DFT results

Cu2SnSTeSe [P21]; DFT (r2SCAN); maximum zone-centre phonon frequency ω_max of the modelled cell 277.5 cm^-1; alloy formation enthalpy from the Cmc21 parent compounds Cu2SnSSe2 and Cu2SnSTe2 5.209 meV per atom
ordered In0.25Al0.25Ga0.5As0.25Sb0.75 [Pm, monoclinic]; DFT (r2SCAN); maximum zone-centre phonon frequency ω_max of the modelled cell 321.3 cm^-1; alloy formation enthalpy from the Pm parent compounds InAl3AsSb3 and InGa3AsSb3 1.934 meV per atom
SiTeS [Ima2, orthorhombic]; HSE06+D3; maximum zone-centre phonon frequency ω_max of the modelled cell 572.2 cm^-1
ordered Al0.25Ga0.75P0.25As0.5Sb0.25 [P1, triclinic]; hybrid DFT (HSE06); maximum zone-centre phonon frequency ω_max of the modelled cell 401.5 cm^-1; alloy formation enthalpy from the I-4 parent compounds Ga4PAs2Sb and Al4PAs2Sb 2.342 meV per atom
K4Na4SOSe2 [I4mm, tetragonal]; Hartree-Fock; maximum zone-centre phonon frequency ω_max of the modelled cell 325.0 cm^-1
Sc4Se3SCl4 [Fmm2, orthorhombic]; r²SCAN+D3(BJ); maximum zone-centre phonon frequency ω_max of the modelled cell 330.4 cm^-1; alloy formation enthalpy from the Pmmn parent compounds ScSCl and ScSeCl 3.582 meV per atom
RuCoGa2 [C2/m, monoclinic]; DFT (r2SCAN); maximum zone-centre phonon frequency ω_max of the modelled cell 290.8 cm^-1
VInF3 [Pm-3m, cubic], (111) biaxial strain, ε = -3%; DFT-PBEsol; maximum zone-centre phonon frequency ω_max of the modelled cell 475.2 cm^-1; largest atomic spin magnetic moment 2.276 Bohr magnetons; elastic strain energy 2.671 meV per atom; average in-plane stress (tensile positive) -1.337 GPa
tantalum monophosphide [I4_1md, tetragonal]; DFT-PBEsol; maximum zone-centre phonon frequency ω_max of the modelled cell 421.1 cm^-1
metallic lithium [Fm-3m, cubic]; DFT-PBEsol; maximum zone-centre phonon frequency ω_max of the modelled cell 353.1 cm^-1
ordered Ga0.5Al0.5P0.75Sb0.25 [Cm, monoclinic]; hybrid DFT (HSE06); maximum zone-centre phonon frequency ω_max of the modelled cell 449.7 cm^-1
Zr3SnO8 [Cm, monoclinic]; hybrid DFT (HSE06); maximum zone-centre phonon frequency ω_max of the modelled cell 849.5 cm^-1; alloy formation enthalpy from the C2/m parent compounds SnO2 and ZrO2 -2.019 meV per atom
Fe2CoNi [F222, orthorhombic]; PET-OMat-S (machine-learned potential); maximum zone-centre phonon frequency ω_max of the modelled cell 300.7 cm^-1
beta-disodium disulfide; PET-OMat-S (machine-learned potential); maximum zone-centre phonon frequency ω_max of the modelled cell 432.2 cm^-1
ordered MgS0.5Se0.25Te0.25 [Cm, monoclinic]; DFT-PBEsol; maximum zone-centre phonon frequency ω_max of the modelled cell 327.0 cm^-1
CaAgO2 [C2/m, monoclinic]; vdW-DF3-opt1; maximum zone-centre phonon frequency ω_max of the modelled cell 461.4 cm^-1